Simulation summary

RPBE//r2SCAN+rVV10 run on HCl/GeO2(110) (rutile, 3.7 molecules nm⁻² adsorbed on the clean surface), lateral cell area of 1.07 nm² (remark: sensitive to the slab's thickness) finished: vacuum potential energy step change from the unmodified surface, relative to the deep-slab potential = -0.17 eV
RPBE//r2SCAN+rVV10 run on GaAs(110) + 17.7 O/nm² (adsorbed on the bare surface), lateral cell area of 1.35 nm² (remark: a rebuilt layer, which a real surface needn't reach; r2SCAN+rVV10 missed its lab check on level shifts) finished: vacuum potential energy step change from the unmodified surface, relative to the deep-slab potential = 0.24 eV
rev-vdW-DF2//r2SCAN+rVV10 run on a rearranged form of bare monoclinic ZrO2(001), after adsorbing 11.2 HF per nm², 1.07 nm² cell (remark: a rebuilt layer, which a real surface needn't reach) finished: vacuum potential energy step change from the unmodified surface, relative to the deep-slab potential = -0.85 eV